PH3 at the mono-Cl-terminated Si(111) surface, one Cl per topmost Si, adsorbed as the whole molecule, 0.87 per square nanometre | RPBE-D3//r2SCAN+rVV10 (remark: not checked against measurements) | E_slab+ads − E_slab − E_ads,free: -0.14 eV